| Compound | Functional | Result |
|---|---|---|
| CH3C(CH2)C(CH2)CH2* + O* -> CH3C(CH)C(CH2)CH2* + OH* on Ru (10-15) | rev-vdW-DF2 | C-H separation at the saddle point for the dissociating bond 1.54 Å; H-O bond length in the transition state (forming bond) 1.28 Å; ν‡ (magnitude of the imaginary frequency, fixed slab) 1642 cm⁻¹; q_ads(TS), net Bader charge -1.19 e; zero-point energy correction to the forward activation energy -0.15 eV |
| elementary step CCHCHCHC* + * → CCHCHCC* + H* on Ir(211) | rev-vdW-DF2 | C-H separation at the saddle point for the dissociating bond 1.61 Å; ν‡ (magnitude of the imaginary frequency, fixed slab) 949 cm⁻¹; q_ads(TS), net Bader charge -0.82 e; zero-point energy correction to the forward activation energy -0.17 eV |
| elementary step CH3CCH* + * → CH2CCH* + H* on Mo(110) | rev-vdW-DF2 | C-H separation at the saddle point for the dissociating bond 1.64 Å; ν‡ (magnitude of the imaginary frequency, fixed slab) 961 cm⁻¹; q_ads(TS), net Bader charge -1.29 e; zero-point energy correction to the forward activation energy -0.16 eV |